Task: estimate the r²SCAN+rVV10 result for Ba2MgF6 [I4/mmm, #139].
Answer: magnetic moment per atom 0.00 μ_B/atom

Q: What does DFT (PBE) give for LiSrAuSbAs [P4/nmm]?
A: The magnetic moment per atom is 0.00 μ_B/atom.

Task: estimate the DFT (r2SCAN) result for Li2ZrTeO6 [R3, #146].
Answer: magnetic moment per atom 0.00 μ_B/atom

Q: What does hybrid DFT (HSE06) give for MgZnAs4 [F222, #22]?
A: The magnetic moment per atom is 0.00 μ_B/atom.

Q: What does DFT (PBEsol) give for La2Cd3Sn [P3m1, #156]?
A: The magnetic moment per atom is 0.00 μ_B/atom.

Q: What does hybrid DFT (HSE06) give for Cu2GeS3 (copper germanium sulfide) [Imm2, #44]?
A: The magnetic moment per atom is 0.00 μ_B/atom.

Task: estimate the r²SCAN+rVV10 result for CsAuSe [P63/mmc, #194].
Answer: magnetic moment per atom 0.00 μ_B/atom

Task: estimate the DFT (r2SCAN) result for ThSbN [I4/mmm, #139].
Answer: magnetic moment per atom 0.00 μ_B/atom

Q: What does DFT (r2SCAN) give for LiNiRuGe [Pnma, #62]?
A: The magnetic moment per atom is 0.00 μ_B/atom.

Task: estimate the r²SCAN+rVV10 result for cubic cesium strontium chloride [Pm-3m, #221].
Answer: magnetic moment per atom 0.00 μ_B/atom

Q: What does DFT (r2SCAN) give for LaCo2SiB [I4mm]?
A: The magnetic moment per atom is 0.00 μ_B/atom.

Q: What does DFT (PBEsol) give for Hg3Tl [Pm-3m]?
A: The magnetic moment per atom is 0.00 μ_B/atom.

Q: What does DFT (r2SCAN) give for LaIrSi [P213, #198]?
A: The magnetic moment per atom is 0.00 μ_B/atom.

Q: What does DFT (r2SCAN) give for epsilon-Ag3Sn?
A: The magnetic moment per atom is 0.00 μ_B/atom.

Q: What does DFT (r2SCAN) give for RbIn2Ga2P2 [Immm, #71]?
A: The magnetic moment per atom is 0.00 μ_B/atom.

Q: What does r²SCAN+rVV10 give for LiRhTiO4 [Imma, #74]?
A: The magnetic moment per atom is 0.00 μ_B/atom.

Q: What does DFT (r2SCAN) give for Nb3Ir [Pm-3n]?
A: The magnetic moment per atom is 0.00 μ_B/atom.

Task: estimate the HSE06+D3 result for HgIn2Se4 (mercury indium selenide) [P-4m2, #115].
Answer: magnetic moment per atom 0.00 μ_B/atom

Q: What does DFT (PBE) give for Li2Ni3P [P-3m1, #164]?
A: The magnetic moment per atom is 0.00 μ_B/atom.

Q: What does r²SCAN+rVV10 give for YInP2 [P3m1, #156]?
A: The magnetic moment per atom is 0.00 μ_B/atom.

Task: estimate the r²SCAN+D4 result for Ag6AsI3 [R-3c, #167].
Answer: magnetic moment per atom 0.00 μ_B/atom

Q: What does DFT (PBEsol) give for TiSnTe [P4/nmm, #129]?
A: The magnetic moment per atom is 0.00 μ_B/atom.

Q: What does DFT (r2SCAN) give for CsIrH3 [P63/mmc, #194]?
A: The magnetic moment per atom is 0.00 μ_B/atom.

Task: estimate the hybrid DFT (HSE06) result for RbAgCl2 [Cmcm, #63].
Answer: magnetic moment per atom 0.00 μ_B/atom